Formula & Symmetry & Functional & Result \\
\hline
Ti4Cr2AlSn & Pmmm, No. 47 & DFT-r2SCAN & density ρ 5.51 g/cm^3; formation energy ΔE_cp relative to the most competing phases 106 meV atom⁻¹; E_coh 4.26 eV per atom; electronic density of states at the Fermi level N(E_F) 0.78 per eV per atom \\
YScTe3 & P2/c & r²SCAN+rVV10 & density ρ 5.31 g/cm^3; formation energy ΔE_cp relative to the most competing phases 3 meV atom⁻¹; E_coh 4.77 eV per atom \\
Nb5Co3 & Im-3m, No. 229 & DFT-PBEsol & density ρ 8.95 g/cm^3; formation energy ΔE_cp relative to the most competing phases 183 meV atom⁻¹; electronic density of states at the Fermi level N(E_F) 0.75 per eV per atom \\
LuOs2Sn & Fm-3m, No. 225 & DFT-r2SCAN & density ρ 16.11 g/cm^3; E_coh 5.96 eV per atom; electronic density of states at the Fermi level N(E_F) 0.984 per eV per atom \\
Hf5MnSn3 & P63/mcm & DFT-r2SCAN & density ρ 11.75 g/cm^3; E_coh 5.30 eV per atom; electronic density of states at the Fermi level N(E_F) 0.745 per eV per atom \\
Cu6B12O25 & C2, No. 5 & r²SCAN+U & density ρ 4.06 g/cm^3; formation energy ΔE_cp relative to the most competing phases 49 meV atom⁻¹ \\
PNTe & P-1 & r²SCAN+rVV10 & density ρ 4.64 g/cm^3; formation energy ΔE_cp relative to the most competing phases 138 meV atom⁻¹; E_coh 3.73 eV per atom; electronic density of states at the Fermi level N(E_F) 0.17 per eV per atom \\
Si3As4 & P-43m, No. 215 & r²SCAN+rVV10 & density ρ 4.26 g/cm^3; E_coh 3.87 eV per atom \\